{"formula": "WS₂:Ta (N_Ta = 10^20.54 cm⁻³, T_growth = 1100 °C, anion share = 0.6)", "xc": "HSE06 defect energies with mass action", "remark": "an upper limit", "base-10 logarithm of the compensating charge per cubic centimeter": 12}
{"formula": "Ge, doped with 10^20.01 cm⁻³ Ga, grown at 840 °C", "xc": "VASP (PBEsol with hybrid band edges)", "base-10 logarithm of the compensating charge per cubic centimeter": 13.04}